With PBEsol on HSE06 geometries, we obtain for molybdenum replacing indium adjacent to a fluorine interstitial defect in bixbyite indium sesquioxide (charge 0, spin 1, on the In site with 6 O at a mean 2.19 Å, about C1 symmetry, nucleus: In with 6 O at 2.13 to 2.25 Å, 3.34 Å from the atom with the most spin) (remark: rough, as it's sensitive to the k-mesh; the isotropic part lacks core polarization) an isotropic ¹¹⁵In hyperfine coupling a of 90.2 MHz and an axial ¹¹⁵In hyperfine coupling b (A∥ = a + 2b) of 2.39 MHz.
Calculations on tungsten replacing indium adjacent to a fluorine interstitial defect in indium gallium zinc oxide (P2/m) (Ga and Zn ordered in rows, charge +1, spin 1/2, on the In site with 6 O at a mean 2.19 Å, about Cs symmetry, nucleus: In with 6 O at 2.12 to 2.32 Å, 3.32 Å from the atom with the most spin, mean of 2 alike) with HSE06 (remark: sensitive to the k-mesh; rough, as it's sensitive to the k-mesh; the isotropic part lacks core polarization) yield an isotropic ¹¹⁵In hyperfine coupling a of 19.9 MHz and an axial ¹¹⁵In hyperfine coupling b (A∥ = a + 2b) of 0.51 MHz.
Calculations on fluorine replacing nitrogen adjacent to indium replacing gallium in hexagonal gallium(III) nitride (charge +1, spin 1/2, about Cs symmetry, nucleus: In with 3 N at 2.12 Å, part of the defect and with the most spin) with HSE06 (remark: this charge is never the stable one; the isotropic part lacks core polarization) yield an isotropic ¹¹⁵In hyperfine coupling a of 3427 MHz and an axial ¹¹⁵In hyperfine coupling b (A∥ = a + 2b) of 122 MHz.
Calculations on nitrogen replacing phosphorus adjacent to phosphorus on the indium site in zincblende indium(III) phosphide (F-43m) (charge +1, spin 1/2, about C3v symmetry, nucleus: In with 4 P at 2.54 to 2.61 Å, 7.05 Å from the atom with the most spin, mean of 3 alike) with r²SCAN on HSE06 geometries (remark: this charge is never the stable one; the isotropic part lacks core polarization; in a test radical the isotropic part was over 25% off the all-electron value) yield an isotropic ¹¹⁵In hyperfine coupling a of 18.7 MHz and an axial ¹¹⁵In hyperfine coupling b (A∥ = a + 2b) of 2.14 MHz.